DFT results

TiAgCuAl intermetallic (P4mm, No. 99) was studied in PET-OMAD-S (machine-learned potential), where its shear modulus (Hill average) equals 56.24 GPa, its Young's modulus (Hill average) equals 145.7 GPa, its elastic constant C11 equals 175.9 GPa, its elastic constant C12 equals 88.78 GPa, its elastic constant C13 equals 94.34 GPa and its elastic constant C33 equals 163.4 GPa. Within MACE-MPA-0 (machine-learned potential), Ni4Cu3 intermetallic (I4/mmm, No. 139) is found to have a shear modulus (Hill average) of 71.12 GPa, a Young's modulus (Hill average) of 186.7 GPa, an elastic constant C11 of 293.9 GPa, an elastic constant C12 of 60.41 GPa, an elastic constant C13 of 136.4 GPa and an elastic constant C33 of 240.1 GPa. Within MACE-MPA-0 (machine-learned potential), NbCr intermetallic (Pm-3m, No. 221) is found to have a shear modulus (Hill average) of 48.29 GPa, a Young's modulus (Hill average) of 135.8 GPa, an elastic constant C11 of 426.7 GPa, an elastic constant C12 of 147.4 GPa, an elastic constant C44 of 19.15 GPa and a Poisson's ratio (Hill average) of 0.406. Within r2SCAN+D3(BJ), GaAuBrI3 (P1, No. 1) is found to have a shear modulus (Hill average) of 4.40 GPa, a Young's modulus (Hill average) of 11.56 GPa and a Poisson's ratio (Hill average) of 0.315.